Simulation summary

Au2PdCuIn2 intermetallic (C2); r2SCAN meta-GGA; density of states within about 0.2 eV of the Fermi level 0.387 states/eV per atom; Drude plasma energy (mean over directions) 6.574 eV; resistivity times mean free path, ρλ (mean over directions) 10.61 10⁻¹⁶ Ω m²